ScAlV2O6 (P1) by hybrid DFT (HSE06) → calculated least direct gap 2.64 eV